Simulation summary

r2SCAN+rVV10 gives Ba₃Sn₂P₄ [P2₁/c, monoclinic] a bulk modulus B0 of 43 GPa.
DFT (r2SCAN) gives bcc Na a bulk modulus B0 of 8 GPa. In the lab, it shows a bulk modulus of 6.8 GPa (bcc, 298 K).
r2SCAN+rVV10 gives Ta3In [P4/mmm] a bulk modulus B0 of 176 GPa.
DFT (r2SCAN) predicts that Zr6NiGa2 [P-62m] has a bulk modulus B0 of 113 GPa.
DFT (r2SCAN) gives CaLa₂Bi₂ [Pnma, orthorhombic] a bulk modulus B0 of 42 GPa.
DFT (r2SCAN) gives anti-Ruddlesden–Popper Ca4As2O [I4/mmm] a bulk modulus B0 of 62 GPa.
DFT (r2SCAN) gives SiO₂ [I4̄2d, tetragonal] a bulk modulus B0 of 26 GPa. When SiO2 (amorphous, fused silica) is measured, the bulk modulus is 37 GPa (298 K, adiabatic).
DFT (r2SCAN) gives La₂ZnO₄ [Cmce, orthorhombic] a bulk modulus B0 of 135 GPa.
r2SCAN+rVV10 gives YTe2 [P4/nmm] a bulk modulus B0 of 65 GPa.
DFT (r2SCAN) gives CaZn₂Al₄ [Cmmm, orthorhombic] a bulk modulus B0 of 72 GPa.
r2SCAN+rVV10 predicts that Sr4As2O [I4/mmm] has a bulk modulus B0 of 53 GPa.
DFT (r2SCAN) predicts that BaMgO₂ [P3₁21, trigonal] has a bulk modulus B0 of 86 GPa.
DFT (r2SCAN) gives YGa3 [Pm-3m] a bulk modulus B0 of 73 GPa.
r2SCAN+rVV10 gives Cd2TeSe [P-4m2] a bulk modulus B0 of 48 GPa.
DFT (r2SCAN) predicts that Sc₂CuAl₃ [R3̄m, rhombohedral] has a bulk modulus B0 of 101 GPa.
r2SCAN+rVV10 gives SrAs2O6 [P-31m] a bulk modulus B0 of 130 GPa.
DFT (r2SCAN) predicts that Sr₃ZnNb₂O₉ [P3̄m1, trigonal] has a bulk modulus B0 of 157 GPa.
DFT (r2SCAN) gives Mg₂Ir₅GaB₂ [P4/mbm, tetragonal] a bulk modulus B0 of 237 GPa.
DFT (r2SCAN) predicts that CaLaGa₃ [Cmcm, orthorhombic] has a bulk modulus B0 of 57 GPa.
r2SCAN+rVV10 predicts that Ni4GaGe [Pmc21] has a bulk modulus B0 of 198 GPa.
DFT (r2SCAN) gives Hf₃Pd₂In₃ [P6̄2m, hexagonal] a bulk modulus B0 of 125 GPa.
DFT (r2SCAN) predicts that Zr₆CoBi₂ [P6̄2m, hexagonal] has a bulk modulus B0 of 113 GPa.
DFT (r2SCAN) gives CaZn₂As₂ [P3̄m1, trigonal] a bulk modulus B0 of 65 GPa.
DFT (r2SCAN) predicts that α-Sb₂Te₃ has a bulk modulus B0 of 22 GPa. Experimentally, it has a bulk modulus of 44.8 GPa (single crystal).